Calculated properties

gaseous AlH(OtBu), name: (tert-butoxo)hydridoaluminium | binary-encounter-Bethe (BEB) theory on Hartree-Fock orbitals with an ωB97M-V threshold (remark: not checked against measurements) | total electron-impact ionization cross section at 50 eV 14.5 Å² | total electron-impact ionization cross section at 70 eV 15.3 Å² | total electron-impact ionization cross section at 100 eV 14.8 Å² | total electron-impact ionization cross section at 200 eV 11.7 Å² | total electron-impact ionization cross section at 500 eV 6.83 Å² | total electron-impact ionization cross section at 1000 eV 4.13 Å²
β-Si3N4(0001) with 6.0 F and 6.0 NH per nm², after replacing 2.7 N per nm² by 3 F each, 1.50 nm² cell | r2SCAN+rVV10 (remark: a rebuilt layer, which a real surface needn't reach; from a provisional projection; this coverage is unstable against its neighbours, or a lower structure was missed) | mean F-Si ICOHP (added F bonded to 1 Si) -8.83 eV | mean F-Si bond order ICOBI (added F bonded to 1 Si) 0.65